Computed values

| Crystal | Symmetry | Method | Magnetic moment [μ_B/atom] |
|---|---|---|---|
| Hf4Te3Se5 | R3m | r2SCAN | 0.00 |
| rhombohedral Be8 Ga1 Rh1 | R3̄m | r2SCAN | 0.00 |
| cubic Ag1 Hg3 | Pm3̄m | r2SCAN | 0.00 |
| rhombohedral Al9 Bi2 Ca1 Sb7 Te1 | R3m | r2SCAN | 0.00 |